Calculations on an extra V atom in amorphous Ta50N32O18 (relaxed from the largest voids, mean over sites) with RPBE on r²SCAN geometries (remark: the same calculation in r2SCAN missed its lab check; a learned potential made the glass; other atoms move most in some hops; some hops don't start from their lowest state; single hops understate the barrier to diffusion) yield an Em of the easiest single hop of 0.93 eV.